DFT results

According to HSE06, a Ga vacancy with added 3 H near the interface of amorphous Al2O3 on β-Ga2O3(-201) (2.3 Å into the β-Ga2O3 from interface 1) (remark: one site in one model; includes a wider rearrangement of the stack; not checked against measurements) has a binding energy (positive if bound) relative to 3 separate atoms of interstitial H 4.3 Å into the β-Ga2O3 (Fermi level at the VBM of β-Ga2O3) of -2.92 eV.